## Hf$_5$B$_6$ (001) [Cmmm, No. 65], outermost layer Hf$_3$B$_2$, subsurface Hf$_2$B$_4$ and, on the other side, outermost layer Hf$_2$B$_4$, subsurface Hf$_3$B$_2$
r²SCAN results
average surface energy: 3.27 J m-2
azimuthally averaged mean surface stress (tensile > 0): 2.6 N/m

## SrMgGa3 [I-4m2], (001) surface, ending in Sr over Ga and, on the other side, ending in Ga over MgGa
r²SCAN results
average surface energy: 1.09 J m-2
azimuthally averaged mean surface stress (tensile > 0): 0.3 N/m

## ZrCo$_3$B$_2$ (10$\bar{1}$1) [P6/mmm, No. 191], outermost layer Co, subsurface B and, on the other side, outermost layer B, subsurface ZrCo$_2$
r²SCAN results
average surface energy: 2.98 J m-2
azimuthally averaged mean surface stress (tensile > 0): 1.6 N/m

## Sr$_3$RuO$_6$ (10$\bar{1}$1) [R$\bar{3}$, No. 148], outermost layer SrO, subsurface O and, on the other side, outermost layer O, subsurface Sr
r²SCAN results
average surface energy: 0.80 J m-2
azimuthally averaged mean surface stress (tensile > 0): -0.3 N/m

## CrW$_2$Te$_2$Se$_4$ (100) [Pc, No. 7], outermost layer Te, subsurface Cr and, on the other side, outermost layer Se, subsurface W, Se and Se
r²SCAN+rVV10 results
average surface energy: 0.19 J m-2
E$_{cleav}$: 23.4 meV Å⁻²
azimuthally averaged mean surface stress (tensile > 0): 0.0 N/m

## beta-brass (CuZn) [Pm$\bar{3}$m, No. 221], (111) face, outermost layer Zn, subsurface Cu and, on the other side, outermost layer Cu, subsurface Zn
r²SCAN results
average surface energy: 1.65 J m-2
azimuthally averaged mean surface stress (tensile > 0): 1.2 N/m

## Sc$_4$Te$_3$Se (010) [Cmmm, No. 65], outermost layer Sc, subsurface 2 Te and, on the other side, outermost layer Sc$_2$TeSe, subsurface Sc
r²SCAN results
average surface energy: 0.39 J m-2
azimuthally averaged mean surface stress (tensile > 0): 2.1 N/m

## Fe2CoGa [F-43m], (100) surface, ending in FeCo over FeGa and, on the other side, ending in FeGa over FeCo
r²SCAN results
average surface energy: 2.16 J m-2
azimuthally averaged mean surface stress (tensile > 0): 2.9 N/m